Computed values

According to transition-state theory on rev-vdW-DF2//r2SCAN+rVV10, the reaction O-H* + WF6 → O-WF5* + HF on amorphous SiO2 surface bearing 4.1 OH groups per nm² (1.45 nm² surface unit cell, gas-phase pressure of 10 Pa) (remark: this method missed its lab check on sticking probabilities; one patch of a glass that a learned potential made; the slab has a lower form) has a log10 of the net rate per site in s⁻¹, ignoring competing reactions (150 °C) of -3.5, a log10 of the net rate per site in s⁻¹, ignoring competing reactions (250 °C) of -3.1, a log10 of the net rate per site in s⁻¹, ignoring competing reactions (350 °C) of -2.8 and a log10 of the net rate per site in s⁻¹, ignoring competing reactions (450 °C) of -2.5.